First-principles data

## Ga-Zn-O in the amorphous phase (Ga:Zn at. ratio 1:1), O atom (bonded to 2 Ga and 1 Zn; 3.56 Å from the defect) at interstitial H (charge -1; as a hydroxyl; nearest metals Zn at 2.4 Å, Zn at 2.4 Å, Zn at 2.5 Å, Zn at 2.6 Å and Ga at 2.7 Å)
r2SCAN meta-GGA results
remark: such values missed their lab check; a learned potential made the glass; metals trap two of the electrons; includes a lasting rearrangement of the glass
quadrupole coupling C_Q of ¹⁷O: 5.39 MHz
field-gradient asymmetry η: 0.46

## amorphous In-Ga-Zn oxide (In:Ga:Zn = 1:4:1), O atom (bonded to 1 In and 3 Ga; 2.94 Å from the defect) at an O vacancy holding one H (charge -1; as H on metal; the missing O was bonded to 1 In and 2 Ga; nearest metals In at 1.8 Å, Ga at 1.8 Å, Ga at 2.4 Å, Ga at 3.2 Å and Ga at 3.3 Å)
LAK on r2SCAN geometries results
remark: such values missed their lab check; a learned potential made the glass; metals trap two of the electrons, and in HSE06 such forms are almost never as stable as charge +1
quadrupole coupling C_Q of ¹⁷O: 3.80 MHz

## amorphous In-Ga-Zn oxide (In:Ga:Zn = 4:1:1), O atom (bonded to 3 In and 1 Zn; 3.45 Å from the defect) at two interstitial H from a split H2 (charge 0; as one H on metal and a hydroxyl; the metals nearest to either H are In at 1.8 Å, In at 2.6 Å, In at 2.6 Å, In at 2.6 Å and In at 2.7 Å)
r2SCAN meta-GGA results
remark: such values missed their lab check; a learned potential made the glass
quadrupole coupling C_Q of ¹⁷O: -3.51 MHz
field-gradient asymmetry η: 0.88

## In-Ga-O in the amorphous phase (In:Ga at. ratio 1:2), O atom (bonded to 2 In and 2 Ga; 2.13 Å from the defect) at an O vacancy with one H 3.6 Å away (charge -1; as H on metal; the missing O was bonded to 1 In and 2 Ga; the metals nearest to the vacant site are In at 1.5 Å, Ga at 1.7 Å, In at 2.5 Å, Ga at 3.0 Å and Ga at 3.3 Å)
r2SCAN meta-GGA results
remark: such values missed their lab check; a learned potential made the glass; metals trap two of the electrons, and in HSE06 such forms are almost never as stable as charge +1
quadrupole coupling C_Q of ¹⁷O: 1.29 MHz
field-gradient asymmetry η: 0.56

## In-Zn-O in the amorphous phase (In:Zn at. ratio 1:5), O atom (bonded to 1 In and 3 Zn; 3.05 Å from the defect) at an O vacancy (charge +2; the missing O was bonded to 4 Zn; nearest metals Zn at 2.1 Å, Zn at 2.4 Å, Zn at 2.5 Å, Zn at 3.1 Å and Zn at 3.2 Å)
r2SCAN meta-GGA results
remark: such values missed their lab check; a learned potential made the glass; includes a lasting rearrangement of the glass
quadrupole coupling C_Q of ¹⁷O: -3.02 MHz
field-gradient asymmetry η: 0.85

## amorphous phase of In-Ga-Zn-O with 10:1:1 cation stoichiometry, O atom (bonded to 2 In and 1 Zn; 3.06 Å from the defect) at interstitial H (charge -1; as H on metal; nearest metals Zn at 1.8 Å, In at 1.9 Å, In at 2.9 Å, In at 3.3 Å and In at 3.4 Å)
LAK on r2SCAN geometries results
remark: such values missed their lab check; a learned potential made the glass; the structure isn't a minimum in HSE06; usually not the lowest form at this charge
quadrupole coupling C_Q of ¹⁷O: 2.09 MHz

## amorphous In-Ga oxide (In:Ga = 1:5), O atom (bonded to 3 Ga; to 2 Ga without the defect; 3.50 Å from the defect) at an O vacancy holding one H (charge -1; as H on metal; the missing O was bonded to 3 Ga; nearest metals Ga at 1.4 Å, Ga at 1.9 Å, Ga at 2.0 Å, Ga at 3.2 Å and Ga at 3.5 Å)
HSE06 on r2SCAN geometries results
remark: such values missed their lab check; a learned potential made the glass; metals trap two of the electrons, and in HSE06 such forms are almost never as stable as charge +1
quadrupole coupling C_Q of ¹⁷O: 6.50 MHz

## Ga-Zn-O in the amorphous phase (Ga:Zn at. ratio 1:5), O atom (bonded to 4 Zn; 2.55 Å from the defect) at an O vacancy with one H 2.6 Å away (charge -1; as H on metal; the missing O was bonded to 1 Ga and 2 Zn; the metals nearest to the vacant site are Zn at 1.4 Å, Zn at 1.5 Å, Zn at 1.8 Å, Ga at 2.5 Å and Zn at 2.9 Å)
r2SCAN meta-GGA results
remark: such values missed their lab check; a learned potential made the glass; it may ionize in a larger cell; metals trap two of the electrons, and in HSE06 such forms are almost never as stable as charge +1
quadrupole coupling C_Q of ¹⁷O: -2.47 MHz
field-gradient asymmetry η: 0.32

## amorphous phase of In-Ga-Zn-O with 5:1:6 cation stoichiometry, O atom (bonded to 3 In and 1 Zn; 3.82 Å from the defect) at an O vacancy (charge 0; the missing O was bonded to 3 In; nearest metals In at 1.5 Å, In at 2.2 Å, In at 2.6 Å, In at 3.5 Å and Zn at 3.5 Å)
r2SCAN meta-GGA results
remark: such values missed their lab check; a learned potential made the glass; includes a lasting rearrangement of the glass
quadrupole coupling C_Q of ¹⁷O: 3.16 MHz
field-gradient asymmetry η: 0.78

## a-In2O3, O atom (bonded to 4 In at 2.14 to 2.39 Å), defect-free, quenched sample 5
HSE06 on r2SCAN geometries results
remark: such values missed their lab check; a learned potential made the glass
quadrupole coupling C_Q of ¹⁷O: 2.64 MHz

## amorphous Ga-Zn oxide (Ga:Zn = 2:1), O atom (bonded to 2 Ga and 1 Zn; to 2 Ga and 2 Zn without the defect; 2.94 Å from the defect) at an O vacancy (charge +2; the missing O was bonded to 3 Ga; nearest metals Ga at 2.5 Å, Ga at 3.3 Å, Zn at 3.3 Å, Zn at 3.4 Å and Ga at 3.5 Å)
r2SCAN meta-GGA results
remark: such values missed their lab check; a learned potential made the glass; includes a lasting rearrangement of the glass
quadrupole coupling C_Q of ¹⁷O: 4.12 MHz
field-gradient asymmetry η: 0.70

## amorphous phase of In-Ga-Zn-O with 1:2:1 cation stoichiometry, O atom (bonded to 1 In, 1 Ga and 2 Zn; 2.83 Å from the defect) at an O vacancy holding two H (charge 0; as two H on metals; the missing O was bonded to 1 In, 1 Ga and 1 Zn; nearest metals Zn at 1.8 Å, Ga at 2.1 Å, In at 2.6 Å, Ga at 3.1 Å and Ga at 3.2 Å)
LAK on r2SCAN geometries results
remark: such values missed their lab check; a learned potential made the glass
quadrupole coupling C_Q of ¹⁷O: 2.67 MHz